Calculated properties

When the reaction O-H* + O-AlMeCl* → (O)2AlCl* + CH4 (later ligand exchange; following O-H* + AlMe2Cl → O-AlMeCl* + CH4; the grafted Al is bonded to one O and one OH of the surface) on non-crystalline SiO2 with 4.1 surface OH per nm² (surface supercell of 1.45 nm²) is calculated with r2SCAN+rVV10 (remark: one patch of a glass that a learned potential made), the R(H-C) in the transition-state geometry, new bond is 1.52 Å, the transition-state interatomic distance of the O–H bond broken in the reaction is 1.18 Å, the transition-state interatomic distance of the Al–C bond broken in the reaction is 2.04 Å and the lower bound on the imaginary vibrational wavenumber of the transition state is 1081 cm^-1.